Calculated properties

PBEsol on HSE06 geometries gives B on Ga's site next to interstitial N in wurtzite GaN in P63mc (charge 0, spin 1/2, about Cs symmetry, nucleus: Ga with 4 N at 1.91 to 2.01 Å, 2.41 Å from the atom with the most spin, mean of 2 alike) (remark: the isotropic part lacks core polarization) an isotropic hyperfine parameter a(⁶⁹Ga) of 85.0 MHz and a Ga-69 dipolar hyperfine constant A_dip (A∥ = A_iso + 2A_dip) of 8.92 MHz.